Simulation summary

[r2SCAN+U] Cr₂Si₅O₁₂ [C2/m]: atomic volume = 14.4 A^3/atom
[r2SCAN+U] Ti₂Si₂O₇ [P2₁/c]: atomic volume = 11.0 A^3/atom
[HSE06] K9Co7O16 [P2]: atomic volume = 16.3 A^3/atom
[r2SCAN+U] CuRu2O6 [Pbcn]: atomic volume = 10.5 A^3/atom